Simulation summary

r²SCAN run on Ba3GeO2S3 [Cmm2] finished: volume = 26.4 Å³/atom
LDA run on ClTe [C2/m] finished: volume = 27.1 Å³/atom